{"compound": "single Cu adatom on the Mo(110) surface whose outermost layer is one-quarter Cr", "method": "transition-state theory on PBEsol", "remark": "not checked against measurements; the added element's arrangement is assumed", "hopping rate per path in the easiest direction at 25 °C [s⁻¹]": 22000, "hopping rate per path in the easiest direction at 100 °C [s⁻¹]": 850000, "hopping rate per path in the easiest direction at 250 °C [s⁻¹]": 5.6e+07, "hopping rate per path in the easiest direction at 400 °C [s⁻¹]": 5.8e+08}
{"compound": "CH3NC(CH3)NCH adsorbed on the Ru(0001) surface", "method": "rev-vdW-DF2", "net QTAIM charge on the adsorbate [e]": -0.56, "ΔΦ_ads at an area of 1.02 nm² per adsorbate [eV]": -1.45, "highest adsorbate normal-mode frequency (harmonic approximation) [1/cm]": 3060}
{"compound": "the gas-phase dissociation Zn(NH2)2 → Zn(NH2) + NH2", "method": "CCSD(T)//ωB97X-D3(BJ)", "remark": "not checked against measurements", "ΔE_diss(0 K) [eV]": 3.78}
{"compound": "4H-SiC", "system": "substitutional iron impurity at the carbon site, 4H, C k site, neutral charge state, off-site Fe (interstitial–vacancy-like), defect concentration 1×10²⁰ cm⁻³", "method": "r2SCAN + T-matrix and Boltzmann transport", "remark": "this method missed its lab check", "in-plane (⊥ c) lattice thermal conductivity at room temperature [W/m-K]": 156, "κ_L ∥ c at room temperature [W/m-K]": 143}